DFT results

reaction Ru(C6H6)* + O* → Ru(cyclo[CCHCHCHCHCH])* + OH* on Ru(10-15)
functional: optB88-vdW//rev-vdW-DF2
remark: the same calculation in rev-vdW-DF2 missed its lab check
E_TS − E_IS, with the reactants adsorbed separately as the initial state: 1.83 eV

organosilica glass (SiCOH) with equimolar CH3 and Si (model composition Si22C22O33H66), one Ar atom, most favorable site in one cell, center to nearest glass atom 2.24 Å before insertion, shortest contact after insertion 2.85 Å for Ar–H
functional: r2SCAN on r2SCAN+rVV10 geometries
remark: not checked against measurements; the glass is a bond-switching model
binding energy of the dissolved species in the host (free gas as zero, negative if bound): -0.03 eV

interstitial O in amorphous InGaZnO4, at a site where it rests at charge 0 as a peroxide ion, with O bonded to Ga at 1.88 Å, Zn at 2.07 Å, and O bonded to Zn at 2.00 Å, Zn at 2.22 Å
functional: HISS
remark: a learned potential made the glass; not checked against measurements, and a related check on crystals missed; a single hole may be bound too weakly; one site in one model; includes a lasting rearrangement of the glass
effective U of the defect: -1.02 eV

bare Cu(111), reaction C2H5* + H2O → C2H6 + OH* at a full inhibitor layer of iodoethane (bound by EtI → C2H5* + I*; 2.7 per nm²), 1.48 nm² cell
functional: rev-vdW-DF2//r2SCAN+rVV10
remark: r2SCAN+rVV10 missed its lab check on layers' densities and losses
activation energy E_a referenced to the adsorbed state: 0.51 eV
E_TS − E(separated reactants): 0.49 eV
reaction energy with the products still adsorbed, referenced to the separated reactants: -1.10 eV
ΔE, separated reactants → separated products: -0.79 eV
by-product desorption energy: 0.31 eV

loss of one Br atom from adsorbed SiBr3 to the Mo(111) surface, leaving SiBr2* and Br*
functional: rev-vdW-DF2
Si–Br distance in the transition state, breaking bond: 3.01 Å
transition-state imaginary-mode wavenumber with immobile slab atoms, sign dropped: 46 cm^-1
q_ads(TS), net Bader charge: -0.87 e
zero-point energy correction to the forward activation energy: -0.01 eV

gaseous P(NH2)3, name: triaminophosphine
functional: ωB97M-V//ωB97X-D3(BJ)
remark: not checked against measurements
vertical ionization potential: 8.44 eV
IP_ad: 7.53 eV

amorphous Ga2O3, Ga atom (bonded to 4 O; 3.38 Å from the defect) at an O vacancy holding one H (charge +1; as H on metal; the missing O was bonded to 3 Ga; nearest metals Ga at 1.7 Å, Ga at 1.9 Å, Ga at 2.5 Å, Ga at 3.1 Å and Ga at 3.5 Å)
functional: DFT-r2SCAN
remark: not checked against measurements; a learned potential made the glass; without the cell's charged background, about 0.2 eV higher per unit of positive charge; with the core hole its sign may differ
ΔE_B(Ga 1s, initial state) with respect to the pristine-film Ga average: -0.13 eV
initial-state Ga 1s core-level binding energy shift relative to the same atom in the defect-free structure: 0.03 eV

clean (2×4)-reconstructed (001) surface of InP with mixed dimers, reaction H2S(g) → SH* + H* (dissociative adsorption; SH goes to the In atom and H to the P atom) at the two atoms of one dimer (bare In and bare P), 2.77 nm² surface cell
functional: ωB97M-V//r2SCAN+rVV10
remark: not checked against measurements
adsorption energy prior to reaction, negative for binding: -0.50 eV
reaction energy from separated reactants to product: -1.17 eV

2H-MoSe2:Nb (P63/mmc, 12.5% Mo-site substitution, [Nb] = 2.0×10²¹ cm⁻³), non-SOC calculation, bulk layered phase, ordered array of charge-neutral dopants, undoped lattice constants from r2SCAN+rVV10
functional: LAK on r2SCAN+rVV10 geometries
remark: the same calculation in HSE06 missed its lab check; the sampled k-points may miss some valleys
conductivity effective mass of the undoped host with an equal hole concentration in jellium: 1.07 m_e
ħω_p (unscreened, undoped host with jellium background, equal hole density): 1.61 eV

free-standing (100) slab of antipolar orthorhombic (Pbca) ZrO2 with 6 cation layers, indices based on a 10.1 × 5.3 × 5.1 Å unit cell, -1.5% in-plane biaxial strain, no adsorbates
functional: r2SCAN+rVV10
remark: not checked against measurements
interlayer separation Δz between cation planes 1 and 2 (plane 1 at the surface, two-face average): 2.322 Å
interlayer separation Δz between cation planes 2 and 3 (plane 1 at the surface, two-face average): 2.738 Å
interlayer separation Δz between cation planes 3 and 4 (plane 1 at the surface, two-face average): 2.362 Å

thermal ALD of Ir on Ir(211) from IrF6, then N2H4, doses: 10 Pa for 2 s then 100 Pa for 10 s, with 5 s purges
functional: a mean-field microkinetic model on r2SCAN+rVV10//rev-vdW-DF2 (worse than guessing on published processes)
remark: this model missed its lab check; every site acts as a step edge in the model; etching; that may be false, as this functional puts deposition too far uphill
net per-cycle Ir growth at 200 °C: -0.87 atoms/nm²
net per-cycle Ir growth at 400 °C: -36000 atoms/nm²

amorphous Ga-Zn-O with Ga:Zn = 1:1, O atom (bonded to 3 Ga and 1 Zn; to 2 Ga and 1 Zn without the defect; 3.52 Å from the defect) at interstitial H (charge -1; as a hydroxyl; nearest metals Ga at 2.4 Å, Zn at 2.4 Å, Ga at 2.7 Å, Ga at 2.8 Å and Ga at 2.8 Å)
functional: DFT-r2SCAN
remark: not checked against measurements; a learned potential made the glass; metals trap two of the electrons, and in HSE06 such forms are almost never as stable as charge +1; includes a lasting rearrangement of the glass; without the cell's charged background, about 0.2 eV higher per unit of positive charge; with the core hole its sign may differ
ΔE_B(O 1s, initial state) with respect to the pristine-film O average: -0.49 eV
initial-state O 1s core-level binding energy shift relative to the same atom in the defect-free structure: -0.44 eV